{"formula": "CdSn3S4", "sg": "#166", "case": "uniaxial strain ε = -1.5% along [0001]", "xc": "DFT-PBE", "avg. transverse strain ε_T [%]": 0.492}
{"formula": "TaTiWMo", "sg": "#59", "case": "uniaxial strain ε = -3% along [100]", "xc": "DFT-PBE", "mean density of states in a window of roughly ±0.2 eV centred on E_F [states/eV per atom]": 1.001}
{"formula": "CuSn3O4", "sg": "#123", "case": "lattice fixed to that of CdSn3O4", "xc": "DFT-PBE", "magnetic moment per atom [μB per atom]": 0.0}
{"formula": "ordered NiGe0.25Si0.75", "sg": "#4", "case": "under biaxial strain of -4.5% in the (001) plane, other dimensions fixed", "xc": "DFT-PBEsol", "mean distance to the closest neighbouring atom [angstrom]": 2.230, "minimum distance from Si to its nearest neighbors [angstrom]": 2.210, "maximum first-shell bond length around silicon [angstrom]": 2.636}
{"formula": "Mg7SSe6", "sg": "Imm2", "xc": "PBE+D3(BJ)", "cell volume per atom [Å^3/atom]": 26}
{"formula": "buetschliite (K2CaC2O6)", "case": "uniaxial strain ε = +1.5% along [1-100]", "xc": "GLLB-SC", "remark": "doubtful", "harmonic average of the effective mass of holes over crystal directions [m0]": 3.130}
{"formula": "GaB3P4", "sg": "#215", "xc": "DFT-PBE", "Voigt–Reuss–Hill shear modulus [GPa]": 110.6, "E_Hill [GPa]": 258.9, "C11 [GPa]": 251.8, "C12 [GPa]": 70.59, "C44 [GPa]": 126.3}
{"formula": "Sn4S7Se", "sg": "P3m1", "case": "+1.5% uniaxial strain along [0001]", "xc": "r²SCAN+D3(BJ)", "harmonic average of the effective mass of holes over crystal directions [m0]": 0.552}
{"formula": "Pt2CoCu9", "sg": "#123", "xc": "DFT (LDA)", "magnetic moment per atom [μB per atom]": 0.1}
{"formula": "MgZnSi2O6", "sg": "Cm", "case": "+1.5% biaxial strain in the (100) plane, other dimensions held", "xc": "DFT (LDA)", "E(ε) − E(0) [meV/atom]": 6.197, "mean biaxial stress (tension positive) [GPa]": 6.542}
{"formula": "Li3SiC2", "sg": "#44", "xc": "PET-MAD-S 1.6 (machine-learned potential)", "remark": "without LO-TO splitting", "highest-frequency Γ mode without LO–TO splitting [cm-1]": 1882}
{"formula": "Sn2SO", "case": "sheet, -2% biaxial strain in its plane", "xc": "PBE+D3(BJ)", "remark": "doubtful", "conduction band minimum below the vacuum level [eV]": 3.5}